Calculated properties

PBEsol+SOC gives Hf replacing Lu in trigonal KLi2LuSb2 (P-3m1, trigonal) (1 in 4) (remark: doubtful: the moment doesn't fit the electron count, so bands are partly filled on this k-mesh) a net spin moment of the cell of 0.858 μB, a largest spin moment on one atom of 0.316 μB and a largest orbital moment on one atom, in size of 0.033 μB.

DFT-PBEsol predicts that a neutral S vacancy (next to 1 Cu) in Ba2Cu2HfS5 (C2/m) (30-atom cell, from the pure elements) has a formation energy of 3.60 eV.